DFT results

1. hydroxylated α-Al2O3(0001), with 15.3 bridging OH per nm², reaction O-AlMe2* + H2O2 → O-AlMe(OMe)* + H2O (oxidant's insertion; following O-H* + AlMe3 → O-AlMe2* + CH4; the grafted Al is bonded to one O and one OH of the surface), 1.37 nm² cell: transition-state theory on r2SCAN+rVV10 (remark: not checked against measurements) log10 of the rate of crossing the barrier in s⁻¹ (from the gas at 1 Torr, per free site, 400 °C) 4.8, log10 of the rate constant of crossing the barrier in s⁻¹ (from the adsorbed state, 100 °C) 9.3, log10 of the rate constant of crossing the barrier in s⁻¹ (from the adsorbed state, 200 °C) 10.3, log10 of the rate constant of crossing the barrier in s⁻¹ (from the adsorbed state, 300 °C) 10.9, log10 of the rate constant of crossing the barrier in s⁻¹ (from the adsorbed state, 400 °C) 11.3
2. CoCp2 adsorbed on bare Pt(111), coverage 0.94 per nm², reacted: split into CoC10H9 (on Pt) and H (on Pt), 1 C-H bond opened: vdW-DF2 (remark: the same calculation in r2SCAN+rVV10 missed its lab check; other products may be lower) reactive adsorption energy from the gas (negative if exothermic) -1.70 eV
3. AlH3Br(a) → AlH3(a) + Br(a) on the Mo(110) facet: harmonic transition-state theory on rev-vdW-DF2 (remark: this method missed its lab check on barriers; a bond is so stretched that an adsorbate may be little more than its pieces; no saddle, as the path falls straight to the products; further bonds break past the saddle) log10 of the forward rate constant in s⁻¹ (200 °C) 11.6, log10 of the forward rate constant in s⁻¹ (300 °C) 11.9, log10 of the forward rate constant in s⁻¹ (400 °C) 12.0
4. reaction Ru(C6H6)(tmm)* + O* → Ru(C6H6)* + CH2C(CH2)CH2O* on Ru(0001), tmm: trimethylenemethane: harmonic transition-state theory on r2SCAN+rVV10//rev-vdW-DF2 (remark: the same calculation in rev-vdW-DF2 missed its lab check on barriers; only an estimate, as no saddle converged) log10 of the forward rate constant in s⁻¹ (200 °C, per site at unit coverages) 4.2, log10 of the forward rate constant in s⁻¹ (300 °C, per site at unit coverages) 5.6, log10 of the forward rate constant in s⁻¹ (400 °C, per site at unit coverages) 6.5, log10 of the backward rate constant in s⁻¹ (300 °C, per site at unit coverages) -8.5
5. amorphous SiO2 with 4.1 OH per nm², etch step (*O)3Si(OH) + HF(g) → (*O)3SiF + H2O(g) (HF replacing OH), at a site where one Si atom starts bonded to O at 1.59, O at 1.61, O at 1.64, O at 1.65 Å, 1.45 nm² cell: HSE06-D3(BJ)//r2SCAN+rVV10 (remark: not checked against measurements; one patch of a glass that a learned potential made; one site of one small amorphous model; the surface is metastable, as it has a lower form) adsorption energy before reaction (negative if bound) -0.69 eV, reaction energy (from the separated reactants to the separated products) -0.07 eV, reaction energy (from the separated reactants to the separated products, at the best site found) -0.24 eV, reaction energy (from the separated reactants to the adsorbed products, before desorption) -0.72 eV, desorption energy of the gaseous product 0.65 eV
6. a-InGaZnO (In:Ga:Zn = 2:1:3), O atom (bonded to 1 In, 1 Ga and 1 Zn; 3.05 Å from the defect) at an O vacancy (charge 0; the missing O was bonded to 1 In, 2 Ga and 1 Zn; nearest metals Ga at 1.5 Å, In at 1.9 Å, Zn at 2.0 Å, Ga at 2.4 Å and In at 3.2 Å): HSE06 on r2SCAN geometries (remark: such values missed their lab check; a learned potential made the glass; the sign means little, as η is near 1) quadrupole coupling C_Q of ¹⁷O -4.90 MHz
7. clean amorphous InGaZnO4, surface Zn atom (bonded to 3 O, and to Cl of the adsorbate; 1.7 Å below the adsorbate-free surface's top heavy atom) beside intact adsorbed ZrCl4, adsorbed at an areal density of 0.86/nm²: PBEsol ΔSCF on r2SCAN+rVV10 geometries (remark: its lab check passed, but had no case like this; one small patch, and a learned potential made the glass) core-level Zn 2p3/2 binding-energy shift (relative to the substrate's own line) 0.53 eV
8. monoclinic ZrO2 in P21/c, interstitial O, charge -1, spin 1/2, about C1 symmetry, nucleus: Zr with 8 O at 2.06 to 2.37 Å, 2.36 Å from the atom with the most spin: DD-PBE0 on HSE06 geometries (remark: this charge is never the stable one; the isotropic part lacks core polarization) axial ⁹¹Zr hyperfine coupling b (A∥ = a + 2b) -0.44 MHz
9. amorphous Si3N4 surface with 4.3 NH2 nm⁻² and 4.3 NH nm⁻², reaction N-[C2H6ClSi]* + Ru(EtCp)2 → N-Ru(EtCp)* + [C2H6ClSi]EtCp (Ru(EtCp)2 = bis(ethylcyclopentadienyl)ruthenium) at a full inhibitor layer of dichlorodimethylsilane (bound by SiMe2Cl2 + H* → SiC2H6Cl* + HCl; 2.6 per nm²), less one molecule per cell,, 1.16 nm² supercell, gas pressure 10 Pa: transition-state theory on ωB97M-V//r2SCAN+rVV10 (remark: not checked against measurements; from a constrained structure, not a true saddle; its edge-sharing tetrahedra may be unusually reactive; one patch of a glass that a learned potential made; the final products' energy is unknown; the slab has a lower form; with estimated vibrations) log10 of the net rate per site in s⁻¹, ignoring competing reactions (150 °C) -63.3, log10 of the net rate per site in s⁻¹, ignoring competing reactions (250 °C) -51.4, log10 of the net rate per site in s⁻¹, ignoring competing reactions (350 °C) -43.4
10. reaction RuO4* → RuO3* + O* on Al-terminated RuAl(100) precovered with 2.8 CH3 per nm², 1.07 nm² surface supercell: harmonic transition-state theory on optB88-vdW//rev-vdW-DF2 (remark: the same calculation in rev-vdW-DF2 missed its lab check on clean surfaces' barriers; the surface itself rearranges; the barrier may be too high, as the path starts above the reactants' lowest state; may be too fast, as any rise to the separated fragments isn't counted) log10 of the forward rate constant in s⁻¹ (200 °C) 2.5, log10 of the forward rate constant in s⁻¹ (300 °C) 4.4, log10 of the forward rate constant in s⁻¹ (400 °C) 5.8
11. the aqueous cleavage of the Si-Ge bond of Si(GeH3)2F-GeH3 (a cluster model of SiGe) by water, 3 further explicit waters, in pure water, associative path: PBE0-D3(BJ)/SMD//B3LYP-D4 (remark: this method missed its lab check; ωB97M-V's barriers for Ge and SiGe are far above those from measured etch rates) Gibbs energy barrier at 25 °C (largest rise from the reactants or any minimum reached first) 83.3 kJ/mol, log10 of the Eyring rate per bond in s⁻¹ (25 °C, in pure water) -1.8
12. an O vacancy near the interface of monoclinic HfO2(001) on amorphous SiO2, 2.5 Å into the monoclinic HfO2 from interface 1, total charge 0, reaction: among the atoms of the O vacancy + H2, a step that breaks Hf-H and forms Hf-H and Hf-H: r2SCAN+rVV10 (remark: one path at one site in one model; the start was held apart, and is no minimum; not checked against measurements) energy of the initial state relative to the neutral site alone and H2 in the gas 0.10 eV
13. amorphous In-Ga-Zn oxide (In:Ga:Zn = 5:1:3), O atom (bonded to 2 In and 1 Zn; to 1 In and 2 Zn without the defect; 3.42 Å from the defect) at interstitial H (charge -1; as a hydroxyl; nearest metals Zn at 2.6 Å, In at 2.6 Å, Zn at 3.0 Å, In at 3.0 Å and In at 3.2 Å): r2SCAN (remark: such values missed their lab check; a learned potential made the glass; it may ionize in a larger cell; metals trap two of the electrons, and in HSE06 such forms are almost never as stable as charge +1; includes a lasting rearrangement of the glass) quadrupole coupling C_Q of ¹⁷O 4.19 MHz, field-gradient asymmetry η 0.23
14. polar o-HfO2 (110) (bulk Pmn2_1, free-standing slab, 5 cation layers), pristine surface, indexed using lattice parameters 3.4, 5.1 and 3.8 Å: r2SCAN+rVV10 (remark: this method missed its lab check) change from the bulk in the spacing between cation layers 1 and 2 (counted from the surface, mean of both faces) -1.2 %, change from the bulk in the spacing between cation layers 2 and 3 (counted from the surface, mean of both faces) 0.1 %
15. O atom elimination from SiO2 upon gas-phase electron capture to leave the SiO⁻ anion: CCSD(T)//ωB97X-D3(BJ) (remark: not checked against measurements) thermochemical threshold energy at 0 K 4.26 eV
16. LaF3(0001), reaction La(NH3)* + NH3(g) → La(NH3)2* at a top La atom (originally bonded to 9 F), 1.33 nm² cell: RPBE//r2SCAN+rVV10 (remark: not checked against measurements; a state may be metastable) reaction energy of the ligand's uptake 0.48 eV
17. Si-terminated bare CoSi2(111) surface (outermost trilayer Si-Co-Si), Cl atom (in Cl3Zr; bonded to Zr, and to Si of the surface; one of 2 alike) of reacted ZrCl4 (split into Cl3Zr (on Co and Si) and Cl (on Co and Si)), adsorbed at an areal density of 0.91/nm²: RPBE ΔSCF on r2SCAN+rVV10 geometries (remark: not checked against measurements; other products may be lower) core-level Cl 2p3/2 binding-energy shift (relative to Cl bonded to Zr in gaseous ZrCl4, after adding the adsorbate-free surface's work function) -2.07 eV
18. gas-phase reaction BiMe2(SMe) → BiMe2 + SMe: ωB97M(2)//PBE0-D3(BJ) (remark: not checked against measurements) bond dissociation enthalpy at 298 K 225.7 kJ/mol
19. F adatom on NH2/H-terminated Si(100)-(2×1) (one of each per dimer, all NH2 on the same side of the row), areal density of adsorbates: 0.85 nm⁻²: r2SCAN+rVV10 (remark: a bond of the surface opens) deformation energy of the surface 2.80 eV, interaction energy of the deformed adsorbate and surface -6.78 eV, nonlocal dispersion term of the adsorption energy -0.08 eV, zero-point energy change on adsorption 0.06 eV, highest harmonic wavenumber of the adsorbate 810 cm-1
20. aqueous [TiCl6]²⁻, octahedral, singlet: B3LYP-D4/C-PCM with no outer waters zero-point energy 16.9 kJ/mol, harmonic wavenumber of the symmetric stretch of the bonds to Ti 305 cm-1, coordination number of Ti 6
21. amorphous carbon-doped silicon oxide (SiCOH) with a methyl/Si molar ratio of two thirds (represented by Si27C18O45H54), reaction Si-O + HF → Si-F + H-O of one molecule with one Si-O bond, at one 1.64 Å bond picked for a low transition state, with the attacked Si bonded to 3 O and 1 C, and the leaving O to 2 Si at an angle of 127° to the bond, before the molecule comes: r2SCAN+rVV10 (remark: the glass is a bond-switching model) Bader charge of the attacked Si 3.14 e, Bader charge of the leaving O -1.64 e
22. self-trapped holes (a peroxide at charge +2) in amorphous In-Zn oxide (In:Zn = 1:3), on atoms within a few Å of an O site at the top of the valence band, originally bonded to Zn at 1.96 Å, Zn at 2.03 Å, In at 2.17 Å, In at 2.18 Å: HSE06 (remark: a learned potential made the glass; not checked against measurements, and a related check on crystals missed; a single hole may be bound too weakly; one site in one model; a lower form of another sort isn't counted) effective correlation energy U -0.81 eV
23. AlBrCl2(ads) → AlBrCl(ads) + Cl(ads) on Al3Sc(111) with mixed Al/Sc termination: harmonic transition-state theory on optB88-vdW//rev-vdW-DF2 (remark: the same calculation in rev-vdW-DF2 missed its lab check on barriers) log10 of the forward rate constant in s⁻¹ (200 °C) 10.5, log10 of the forward rate constant in s⁻¹ (300 °C) 10.9, log10 of the forward rate constant in s⁻¹ (400 °C) 11.1, log10 of the backward rate constant in s⁻¹ (300 °C, per site at unit coverages) 9.8, log10 of the reaction probability per collision from the gas (300 °C) 0.0
24. gas-phase reaction SiCl(CH3)3 + HCl → SiCl2(CH3)2 + CH4: ωB97X-D3(BJ) Si-Cl distance (new bond in the first product) 2.06 Å, Si-Cl Mayer bond order (new bond in the first product) 1.15, Hirshfeld charge on the Si in the first product 0.38 e, H-C distance (new bond in the second product) 1.10 Å, H-C Mayer bond order (new bond in the second product) 1.00